tetragonal YScIn (space group P4/nmm)
functional: DFT (PBEsol)
elastic constant C33: 119.6 GPa
elastic constant C44: 26.19 GPa
Drude plasma energy (mean over directions): 2.263 eV
Drude plasma energy (in the basal plane): 2.456 eV
Drude plasma energy (along c): 1.814 eV
resistivity times mean free path, ρλ (mean over directions): 20.56 10⁻¹⁶ Ω m²

hexagonal Sc4SbGaN2 (space group P-6m2)
functional: DFT (PBEsol)
elastic constant C33: 223.2 GPa
elastic constant C44: 72.96 GPa
Poisson's ratio (Hill average): 0.239
longitudinal speed of sound in a polycrystal: 6.465 km/s
transverse speed of sound in a polycrystal: 3.785 km/s
elastic Debye temperature: 496.8 K

V2W3 (space group R-3m)
functional: HSE06 hybrid DFT
elastic constant C33: 331.5 GPa
elastic constant C44: 119.0 GPa
Poisson's ratio (Hill average): 0.346
longitudinal speed of sound in a polycrystal: 5.236 km/s
transverse speed of sound in a polycrystal: 2.542 km/s
elastic Debye temperature: 347.5 K

tetragonal CsRbBr2F2 (space group I4mm)
functional: DFT (PBEsol)
elastic constant C33: 59.12 GPa
elastic constant C44: 4.11 GPa
Poisson's ratio (Hill average): 0.332
longitudinal speed of sound in a polycrystal: 2.727 km/s
transverse speed of sound in a polycrystal: 1.367 km/s
elastic Debye temperature: 149.9 K

ScLu3Zr2 (space group P-62m)
functional: DFT (PBEsol)
elastic constant C33: 126.5 GPa
elastic constant C44: 35.31 GPa
Poisson's ratio (Hill average): 0.251
longitudinal speed of sound in a polycrystal: 3.764 km/s
transverse speed of sound in a polycrystal: 2.171 km/s
elastic Debye temperature: 245.9 K

tetragonal KTl2TaSe4 (space group I-42m)
functional: N12
elastic constant C33: 27.88 GPa
elastic constant C44: 3.72 GPa
Poisson's ratio (Hill average): 0.323

Ru5TiSi4 (space group P4/mmm)
functional: DFT (PBEsol)
elastic constant C33: 489.5 GPa
elastic constant C44: 83.97 GPa
Poisson's ratio (Hill average): 0.312
longitudinal speed of sound in a polycrystal: 6.942 km/s
transverse speed of sound in a polycrystal: 3.628 km/s
elastic Debye temperature: 518.1 K

BaSr2ZnSi2O8 (space group P-3m1)
functional: DFT (PBEsol)
elastic constant C33: 260.5 GPa
elastic constant C44: 45.33 GPa
Poisson's ratio (Hill average): 0.292
longitudinal speed of sound in a polycrystal: 5.962 km/s
transverse speed of sound in a polycrystal: 3.231 km/s
elastic Debye temperature: 456.3 K

Al4NAs2P (space group I-4)
functional: DFT (PBEsol)
elastic constant C33: 134.7 GPa
elastic constant C44: 67.75 GPa
Poisson's ratio (Hill average): 0.280
Vickers hardness (empirical estimate): 7.592 GPa
longitudinal speed of sound in a polycrystal: 6.914 km/s
transverse speed of sound in a polycrystal: 3.825 km/s

trigonal ZrPt2SSe5 (space group P3m1)
functional: rVV10
elastic constant C33: 42.43 GPa
elastic constant C44: 19.27 GPa
Poisson's ratio (Hill average): 0.244

cristobalite-type BPO4 (space group I-4), at 4 GPa
functional: DFT (PBEsol)
elastic constant C33: 180.3 GPa
elastic constant C44: 70.99 GPa
Poisson's ratio (Hill average): 0.158
longitudinal speed of sound in a polycrystal: 7.221 km/s
transverse speed of sound in a polycrystal: 4.601 km/s
elastic Debye temperature: 699.3 K

hexagonal La2Ni2GeAs (space group P-6m2)
functional: DFT (PBEsol)
elastic constant C33: 130.2 GPa
elastic constant C44: 46.02 GPa
Drude plasma energy (mean over directions): 2.797 eV
Drude plasma energy (in the basal plane): 3.339 eV
Drude plasma energy (along c): 1.081 eV
resistivity times mean free path, ρλ (mean over directions): 23.10 10⁻¹⁶ Ω m²

rhombohedral NaBiSSe (space group R3m)
functional: DFT (PBEsol)
elastic constant C33: 54.26 GPa
elastic constant C44: 23.35 GPa
Poisson's ratio (Hill average): 0.253
longitudinal speed of sound in a polycrystal: 3.551 km/s
transverse speed of sound in a polycrystal: 2.042 km/s
elastic Debye temperature: 231.3 K

tetragonal Pb4C3Ge (space group I-42m)
functional: DFT (PBEsol)
elastic constant C33: 106.0 GPa
elastic constant C44: 53.09 GPa
Poisson's ratio (Hill average): 0.271
longitudinal speed of sound in a polycrystal: 3.719 km/s
transverse speed of sound in a polycrystal: 2.085 km/s
elastic Debye temperature: 249.7 K

tetragonal Ca3SnTe4 (space group I-42m)
functional: DFT (PBEsol)
elastic constant C33: 29.09 GPa
elastic constant C44: 1.03 GPa
Poisson's ratio (Hill average): 0.474
longitudinal speed of sound in a polycrystal: 2.813 km/s
transverse speed of sound in a polycrystal: 0.625 km/s
elastic Debye temperature: 60.61 K

Ir4SeS3F4 (space group R3m)
functional: rVV10
elastic constant C33: 51.22 GPa
elastic constant C44: 9.02 GPa
highest zone-centre vibration of the computed cell: 430.5 cm⁻¹
energy of mixing from IrSF and IrSeF in the R3m structure: 0.102 meV/atom
Poisson's ratio (Hill average): 0.312

tetragonal Rb2NaTcO4 (space group I-4)
functional: DFT (PBEsol)
elastic constant C33: 35.70 GPa
elastic constant C44: 15.47 GPa
Poisson's ratio (Hill average): 0.297
longitudinal speed of sound in a polycrystal: 3.786 km/s
transverse speed of sound in a polycrystal: 2.034 km/s
elastic Debye temperature: 257.4 K

tetragonal Ti3MoRu2 (space group P4/mmm)
functional: DFT (PBEsol)
elastic constant C33: 373.3 GPa
elastic constant C44: 76.42 GPa
Poisson's ratio (Hill average): 0.322
longitudinal speed of sound in a polycrystal: 6.291 km/s
transverse speed of sound in a polycrystal: 3.227 km/s
elastic Debye temperature: 441.0 K

trigonal BaMgZn2Ga2 (space group P-3m1)
functional: DFT (PBEsol)
elastic constant C33: 83.45 GPa
elastic constant C44: 28.23 GPa
Drude plasma energy (mean over directions): 4.489 eV
Drude plasma energy (in the basal plane): 4.738 eV
Drude plasma energy (along c): 3.941 eV
resistivity times mean free path, ρλ (mean over directions): 15.95 10⁻¹⁶ Ω m²

MgTa3B8 (space group P6/mmm)
functional: DFT (PBEsol)
elastic constant C33: 401.9 GPa
elastic constant C44: 169.9 GPa
Poisson's ratio (Hill average): 0.184
longitudinal speed of sound in a polycrystal: 7.221 km/s
transverse speed of sound in a polycrystal: 4.492 km/s
elastic Debye temperature: 704.2 K

trigonal TiSnTaS6 (space group P3m1)
functional: r²SCAN+D3(BJ)
elastic constant C33: 40.48 GPa
elastic constant C44: 11.78 GPa
Poisson's ratio (Hill average): 0.229

tetragonal NbMoAg2Al4 (space group P-4m2)
functional: DFT (PBEsol)
elastic constant C33: 208.4 GPa
elastic constant C44: 62.04 GPa
Poisson's ratio (Hill average): 0.342

La2SeSHF (space group P-6m2), 2 + 2 superlattice
functional: DFT (PBEsol)
elastic constant C33: 119.0 GPa
elastic constant C44: 52.12 GPa
Poisson's ratio (Hill average): 0.257
longitudinal speed of sound in a polycrystal: 5.079 km/s
transverse speed of sound in a polycrystal: 2.903 km/s
elastic Debye temperature: 360.3 K

rhombohedral AlIn5N6 (space group R3)
functional: r2SCAN meta-GGA
elastic constant C33: 251.2 GPa
elastic constant C44: 58.71 GPa
Poisson's ratio (Hill average): 0.308
Vickers hardness (empirical estimate): 9.894 GPa
longitudinal speed of sound in a polycrystal: 6.037 km/s
transverse speed of sound in a polycrystal: 3.178 km/s

tetragonal BaZrIr (space group P4/nmm)
functional: DFT (PBEsol)
elastic constant C33: 41.89 GPa
elastic constant C44: 11.94 GPa
Drude plasma energy (mean over directions): 3.136 eV
Drude plasma energy (in the basal plane): 3.154 eV
resistivity times mean free path, ρλ (mean over directions): 17.03 10⁻¹⁶ Ω m²
resistivity times mean free path, ρλ (in the basal plane): 17.00 10⁻¹⁶ Ω m²

trigonal Ba3Zn2 (space group P-3m1)
functional: DFT (PBEsol)
elastic constant C33: 31.07 GPa
elastic constant C44: 10.19 GPa
Drude plasma energy (mean over directions): 3.230 eV
Drude plasma energy (in the basal plane): 3.400 eV
Drude plasma energy (along c): 2.858 eV
resistivity times mean free path, ρλ (mean over directions): 17.04 10⁻¹⁶ Ω m²

HfTe4 (space group P4/mcc)
functional: DFT (PBEsol)
elastic constant C33: 55.52 GPa
elastic constant C44: 17.39 GPa
Poisson's ratio (Hill average): 0.178
longitudinal speed of sound in a polycrystal: 2.859 km/s
transverse speed of sound in a polycrystal: 1.790 km/s
elastic Debye temperature: 188.9 K

rhombohedral Ru2Pt3 (space group R-3m)
functional: DFT (PBEsol)
elastic constant C33: 484.2 GPa
elastic constant C44: 78.33 GPa
Poisson's ratio (Hill average): 0.325
longitudinal speed of sound in a polycrystal: 5.061 km/s
transverse speed of sound in a polycrystal: 2.576 km/s
elastic Debye temperature: 353.5 K

hcp rhenium (space group P6_3/mmc)
functional: r2SCAN meta-GGA
elastic constant C33: 702.5 GPa
elastic constant C44: 165.6 GPa
Poisson's ratio (Hill average): 0.303
longitudinal speed of sound in a polycrystal: 5.501 km/s
transverse speed of sound in a polycrystal: 2.925 km/s
elastic Debye temperature: 397.1 K
experiment: C33 682.7 GPa (single crystal, 298 K, adiabatic), C44 161 GPa (hexagonal, single crystal, 298 K), Poisson's ratio 0.286 (hcp (A3)), longitudinal speed of sound 5.36 km/s (298 K), transverse speed of sound 2930 m/s (hcp), Debye temperature 430 K (hcp)

hexagonal Sr2PdCuAs2 (space group P-6m2)
functional: DFT (PBEsol)
elastic constant C33: 90.65 GPa
elastic constant C44: 33.18 GPa
Drude plasma energy (mean over directions): 3.553 eV
Drude plasma energy (in the basal plane): 4.350 eV
resistivity times mean free path, ρλ (mean over directions): 29.07 10⁻¹⁶ Ω m²
resistivity times mean free path, ρλ (in the basal plane): 19.39 10⁻¹⁶ Ω m²

trigonal Ti3NbGa2N2 (space group P3m1)
functional: DFT (PBEsol)
elastic constant C33: 302.4 GPa
elastic constant C44: 130.7 GPa
Poisson's ratio (Hill average): 0.239
longitudinal speed of sound in a polycrystal: 7.096 km/s
transverse speed of sound in a polycrystal: 4.155 km/s
elastic Debye temperature: 584.1 K

rhombohedral TiP2S6 (space group R3)
functional: rVV10
elastic constant C33: 33.39 GPa
elastic constant C44: 7.07 GPa
Poisson's ratio (Hill average): 0.238